Simulation summary

Q: What does r²SCAN give for orthorhombic lutetium tungstate?
A: The mean on site force constant (Lu) is 237 N/m, the mean on site force constant (W) is 1102 N/m and the mean on site force constant (O) is 286 N/m.

Q: What does r²SCAN give for the calcium silver indium fluoride CaAgInF$_6$ (space group #102)?
A: The mean on site force constant (Ag) is 62 N/m, the mean on site force constant (Ca) is 149 N/m, the mean on site force constant (In) is 343 N/m and the mean on site force constant (F) is 97 N/m.

Task: estimate the r²SCAN result for BiO2 (space group C2/c).
Answer: mean on site force constant (Bi) 301 N/m and mean on site force constant (O) 167 N/m

Q: What does r2SCAN+rVV10 give for RbMnAs (space group P4/nmm)?
A: The mean on site force constant (Rb) is 38 N/m, the mean on site force constant (Mn) is 92 N/m and the mean on site force constant (As) is 103 N/m.

Q: What does r2SCAN+rVV10 give for the cesium neodymium zinc telluride CsNdZnTe$_3$ (space group #63)?
A: The mean on site force constant (Cs) is 25 N/m, the mean on site force constant (Nd) is 97 N/m, the mean on site force constant (Zn) is 66 N/m and the mean on site force constant (Te) is 82 N/m.

Q: What does r2SCAN+rVV10 give for ZrTeSeS (space group #11)?
A: The mean on site force constant (Zr) is 171 N/m, the mean on site force constant (Te) is 99 N/m, the mean on site force constant (Se) is 120 N/m and the mean on site force constant (S) is 123 N/m.

Q: What does r²SCAN give for Th(SO$_4$)(OH)$_2$ (space group #62)?
A: The mean on site force constant (Th) is 320 N/m, the mean on site force constant (H) is 274 N/m, the mean on site force constant (S) is 1239 N/m and the mean on site force constant (O) is 363 N/m.

Q: What does r2SCAN+U give for the aluminum tungsten oxide AlWO$_4$ (space group #12)?
A: The mean on site force constant (Al) is 287 N/m, the mean on site force constant (W) is 645 N/m and the mean on site force constant (O) is 284 N/m.

Task: estimate the r²SCAN result for La(SeO3)F (space group P-1).
Answer: mean on site force constant (La) 201 N/m, mean on site force constant (Se) 559 N/m, mean on site force constant (O) 216 N/m and mean on site force constant (F) 66 N/m

Q: What does r2SCAN+rVV10 give for In2S3 (space group Cmc21)?
A: The mean on site force constant (In) is 142 N/m and the mean on site force constant (S) is 125 N/m.

Task: estimate the r²SCAN result for ilmenite-type calcium tin oxide.
Answer: mean on site force constant (Ca) 144 N/m, mean on site force constant (Sn) 416 N/m and mean on site force constant (O) 195 N/m

Task: estimate the r²SCAN result for GaAl2As3 (space group Cc).
Answer: mean on site force constant (Ga) 150 N/m, mean on site force constant (Al) 162 N/m and mean on site force constant (As) 178 N/m

Q: What does r²SCAN give for CuGaTeS (space group #9)?
A: The mean on site force constant (Cu) is 64 N/m, the mean on site force constant (Ga) is 142 N/m, the mean on site force constant (Te) is 140 N/m and the mean on site force constant (S) is 145 N/m.

Q: What does r²SCAN give for RhSbS$_3$ (space group #62)?
A: The mean on site force constant (Rh) is 268 N/m, the mean on site force constant (Sb) is 116 N/m and the mean on site force constant (S) is 147 N/m.

Q: What does r2SCAN+rVV10 give for the tin arsenide Sn$_3$As$_4$ (space group #215)?
A: The mean on site force constant (Sn) is 155 N/m and the mean on site force constant (As) is 124 N/m.

Task: estimate the r²SCAN result for AgSeF6 (space group Fm-3m).
Answer: mean on site force constant (Ag) 114 N/m, mean on site force constant (Se) 489 N/m and mean on site force constant (F) 70 N/m

Task: estimate the r²SCAN result for the scandium zirconium nitride ScZr$_6$N$_8$ (space group #225).
Answer: mean on site force constant (Sc) 298 N/m, mean on site force constant (Zr) 240 N/m and mean on site force constant (N) 193 N/m

Task: estimate the r2SCAN+U result for SrCo$_3$(CO$_3$)$_4$ (space group #146).
Answer: mean on site force constant (Sr) 144 N/m, mean on site force constant (Co) 161 N/m, mean on site force constant (C) 884 N/m and mean on site force constant (O) 399 N/m

Q: What does r²SCAN give for Sc2AsTe (space group P63/mmc)?
A: The mean on site force constant (Sc) is 108 N/m, the mean on site force constant (As) is 149 N/m and the mean on site force constant (Te) is 109 N/m.

Task: estimate the r2SCAN+rVV10 result for KSnAsS$_5$ (space group #55).
Answer: mean on site force constant (K) 25 N/m, mean on site force constant (Sn) 175 N/m, mean on site force constant (As) 191 N/m and mean on site force constant (S) 133 N/m

Task: estimate the r²SCAN result for Y9In3N2 (space group P-3m1).
Answer: mean on site force constant (Y) 98 N/m, mean on site force constant (In) 67 N/m and mean on site force constant (N) 113 N/m

Task: estimate the r²SCAN result for AgAlSi$_3$O$_8$ (space group #2).
Answer: mean on site force constant (Ag) 47 N/m, mean on site force constant (Al) 466 N/m, mean on site force constant (Si) 772 N/m and mean on site force constant (O) 377 N/m

Q: What does r²SCAN give for LiDySe2 (space group R-3m)?
A: The mean on site force constant (Li) is 14 N/m, the mean on site force constant (Dy) is 126 N/m and the mean on site force constant (Se) is 92 N/m.

Task: estimate the r²SCAN result for the strontium gold fluoride Sr$_2$AuF$_6$ (space group #64).
Answer: mean on site force constant (Sr) 128 N/m, mean on site force constant (Au) 250 N/m and mean on site force constant (F) 83 N/m

Q: What does r²SCAN give for Na$_4$Ga$_3$Si$_3$O$_{12}$Br (space group #218)?
A: The mean on site force constant (Na) is 54 N/m, the mean on site force constant (Ga) is 412 N/m, the mean on site force constant (Si) is 747 N/m, the mean on site force constant (O) is 326 N/m and the mean on site force constant (Br) is 37 N/m.

Task: estimate the r2SCAN+rVV10 result for BaZnOTe (space group P63mc).
Answer: mean on site force constant (Ba) 95 N/m, mean on site force constant (Zn) 118 N/m, mean on site force constant (O) 128 N/m and mean on site force constant (Te) 95 N/m

Q: What does r²SCAN give for potassium lanthanum hexacyanoferrate(II) (space group #163)?
A: The mean on site force constant (K) is 33 N/m, the mean on site force constant (La) is 164 N/m, the mean on site force constant (Fe) is 615 N/m, the mean on site force constant (C) is 697 N/m and the mean on site force constant (N) is 601 N/m.

Q: What does r²SCAN give for Ca$_2$VO$_3$(AsO$_4$) (space group #8)?
A: The mean on site force constant (Ca) is 131 N/m, the mean on site force constant (V) is 804 N/m, the mean on site force constant (As) is 787 N/m and the mean on site force constant (O) is 258 N/m.

Q: What does r²SCAN give for NiCuSb2 (space group P-3m1)?
A: The mean on site force constant (Ni) is 114 N/m, the mean on site force constant (Cu) is 69 N/m and the mean on site force constant (Sb) is 113 N/m.

Q: What does r²SCAN give for the calcium aluminum silicide CaAl$_2$Si$_2$ (space group #164)?
A: The mean on site force constant (Ca) is 68 N/m, the mean on site force constant (Al) is 121 N/m and the mean on site force constant (Si) is 145 N/m.

Q: What does r2SCAN+rVV10 give for chromyl fluoride (space group #14)?
A: The mean on site force constant (Cr) is 898 N/m, the mean on site force constant (O) is 335 N/m and the mean on site force constant (F) is 167 N/m.

Q: What does r²SCAN give for the molybdenum germanide Mo$_5$Ge$_3$ (space group #140)?
A: The mean on site force constant (Mo) is 188 N/m and the mean on site force constant (Ge) is 197 N/m.